## VCrFe6 [Pm-3]
r2SCAN results
bare Drude plasma energy: 3.76 eV
lowest plasmon energy: 11.43 eV
solar energy absorption of an opaque layer: 41 %
light transmittance τ_v of a 10 nm layer: 14 %
avg. Im ε_inter for λ from 800 to 2500 nm: 34

## U2Ru2Sn [P4/mbm]
r2SCAN results
bare Drude plasma energy: 2.79 eV
smallest principal Drude plasma energy ħω_p: 2.68 eV
lowest plasmon energy: 16.01 eV
solar energy absorption of an opaque layer: 38 %
light transmittance τ_v of a 10 nm layer: 14 %
hyperbolic bandwidth: 0.00 eV

## Ti6PtC4 [Cmcm]
r2SCAN results
bare Drude plasma energy: 3.02 eV
smallest principal Drude plasma energy ħω_p: 1.68 eV
lowest plasmon energy: 11.59 eV
solar energy absorption of an opaque layer: 45 %
light transmittance τ_v of a 10 nm layer: 27 %
hyperbolic bandwidth: 0.00 eV

## ThS [Fm-3m]
r2SCAN results
bare Drude plasma energy: 5.83 eV
lowest plasmon energy: 13.59 eV
quasi-static Q_LSPR (−ε_1/ε_2) at 633 nm: 2.2
solar energy absorption of an opaque layer: 27 %
light transmittance τ_v of a 10 nm layer: 57 %
avg. Im ε_inter for λ from 800 to 2500 nm: 28